{"compound": "Ti5P6", "space_group": "Cmmm, #65", "method": "MACE-MPA-0 (machine-learned potential)", "remark": "without LO-TO splitting", "highest Γ-point phonon frequency [1/cm]": 385}
{"compound": "C32H16O6", "space_group": "P21/c", "system": "at 3 GPa", "method": "rVV10", "remark": "doubtful: the cell isn't fully relaxed; without LO-TO splitting", "highest Γ-point phonon frequency [1/cm]": 3179}
{"compound": "Nb2CoCu", "space_group": "I4/mmm, #139", "method": "GGA-PBEsol", "remark": "without LO-TO splitting", "highest Γ-point phonon frequency [1/cm]": 250}
{"compound": "ordered AlSb0.875As0.125", "space_group": "Fmm2, #42", "method": "PET-OMAD-S+D3(BJ) (machine-learned potential)", "remark": "without LO-TO splitting", "highest Γ-point phonon frequency [1/cm]": 351}
{"compound": "PtS", "space_group": "P42/mmc", "system": "+1.5% biaxial strain in the (001) plane", "method": "GGA-PBEsol", "remark": "without LO-TO splitting", "highest Γ-point phonon frequency [1/cm]": 475}
{"compound": "ScMnPb", "space_group": "P4/nmm, #129", "method": "r²SCAN", "remark": "doubtful; without LO-TO splitting", "highest Γ-point phonon frequency [1/cm]": 212}
{"compound": "Sn4TeS7", "space_group": "P3m1", "method": "rVV10", "remark": "without LO-TO splitting", "highest Γ-point phonon frequency [1/cm]": 296}
{"compound": "Ni2S3", "space_group": "R-3, #148", "method": "MACE-MPA-0 (machine-learned potential)", "remark": "without LO-TO splitting", "highest Γ-point phonon frequency [1/cm]": 304}